Computed values

the gas-phase reaction SiBr3Cl → SiBr3 + Cl was studied in a collision-limit estimate on r2SCAN-D4//PBE0-D3(BJ) with Lindemann falloff (remark: not checked against measurements), where its upper-limit log10 k (k in s⁻¹) at 300 °C with 100 Pa of N$_2$ as bath gas equals -21.8.
Within a collision-limit estimate on ωB97M-V//PBE0-D3(BJ) with Lindemann falloff, the gas-phase reaction Al(C2H5)2(hfac) → Al(C2H5)(hfac) + C2H5 (hfac: hexafluoroacetylacetonate) (remark: not checked against measurements) is found to have an upper-limit log10 k (k in s⁻¹) at 300 °C with 100 Pa of N$_2$ as bath gas of -1.4.